First-principles data

According to ωB97X-D3(BJ), gaseous MoMeF3⁻ (quartet, anion of: trifluoro(methyl)molybdenum) has a Mo–C interatomic distance of 2.143 Å, a shortest center-to-ligand Mo-F distance of 1.971 Å, a center-to-ligand d$_{max}$(Mo–F) of 1.982 Å, a min ∠C-Mo-F of 87 deg, a largest carbon–molybdenum–fluorine bond angle of 110 deg and a smallest fluorine–molybdenum–fluorine angle of 85 deg.
At the ωB97X-D3(BJ) level, MoF$_5$ + Al(CH$_3$)$_3$ → Mo(CH$_3$)F$_4$ + Al(CH$_3$)$_2$F (gas-phase ligand exchange) shows an interatomic distance R(Mo-C) of the newly created bond in the first product of 2.05 Å, a BO_Mayer(Mo–C) of the new bond in product 1 of 1.17, a first product's Hirshfeld charge on molybdenum of 0.96 e, an interatomic distance R(Al-F) of the newly created bond in the second product of 1.67 Å, a Mayer bond index for the Al-F bond formed in the second product of 1.06 and a Hirshfeld charge on Al in the second product of 0.65 e.
At the ωB97X-D3(BJ) level, gaseous MoMeF3 (name: trifluoro(methyl)molybdenum) shows a Mo–C interatomic distance of 2.074 Å, a Mo–F interatomic distance (central atom to ligand) of 1.854 Å, a min ∠C-Mo-F of 99 deg, a largest carbon–molybdenum–fluorine bond angle of 100 deg and an angle F-Mo-F of 117 deg.
According to ωB97X-D3(BJ), the transition state of the gas-phase ligand exchange Mo(CH2CHCH2)Cp(CO)2 + SiH2Cl2 → MoCpCl(CO)2 + SiH2ClCH2CHCH2 (singlet path) has a Mo-C distance (breaking bond) of 2.17 Å, a MBO(Mo–C) for the breaking bond of 1.51, a Si-Cl distance (breaking bond) of 2.72 Å, a MBO(Si–Cl) for the breaking bond of 0.33, a r_Mo–Cl (forming bond) of 3.37 Å and a MBO of the forming Mo–Cl bond of 0.20.
At the ωB97X-D3(BJ) level, the transition state of the gas-phase protolysis Mo(CH2CHCH2)Cp(CO)2 + N2H4 → Mo(CH2CHCH2)(NH2NH)(CO)2 + CpH (singlet path) shows a Mo-C distance (breaking bond) of 2.77 Å, a MBO(Mo–C) for the breaking bond of 0.53, a H-N distance (breaking bond) of 1.37 Å, a MBO(H–N) for the breaking bond of 0.30, a r_Mo–N (forming bond) of 2.12 Å and a MBO of the forming Mo–N bond of 1.09.
According to ωB97X-D3(BJ), gaseous MoMeCl5 (name: pentachloro(methyl)molybdenum) has a Mo–C interatomic distance of 2.142 Å, a shortest center-to-ligand Mo-Cl distance of 2.234 Å, a center-to-ligand d$_{max}$(Mo–Cl) of 2.375 Å, a min ∠C-Mo-Cl of 72 deg, a largest carbon–molybdenum–chlorine bond angle of 150 deg and a smallest chlorine–molybdenum–chlorine angle of 78 deg.
At the ωB97X-D3(BJ) level, the transition state of the gas-phase protolysis MoH2Cp2 + CH3OH → MoH2(CH3O)Cp + CpH (singlet path) shows a Mo-C distance (breaking bond) of 2.17 Å, a MBO(Mo–C) for the breaking bond of 1.93, a H-O distance (breaking bond) of 1.27 Å, a MBO(H–O) for the breaking bond of 0.36, a r_Mo–O (forming bond) of 2.10 Å and a MBO of the forming Mo–O bond of 0.50.
At the PBE0-D3(BJ) level, gaseous Mo(CF3)Cl5 shows a d(Mo-C), centre to ligand of 2.244 Å, a shortest Mo-Cl bond length (center to ligand) of 2.238 Å, an upper end of the range of central Mo to ligand Cl distances of 2.358 Å, an IAO partial charge of the central Mo atom of 1.19 e and a net atomic charge of the central molybdenum atom by Bader partitioning of 2.15 e.
At the ωB97X-D3(BJ) level, gaseous Mo(CO)(N2)⁺ (sextet, cation of: carbonyl(dinitrogen)molybdenum) shows a Mo–C interatomic distance of 2.205 Å, a Mo–N interatomic distance (central atom to ligand) of 2.270 Å and a ∠C–Mo–N of 180 deg.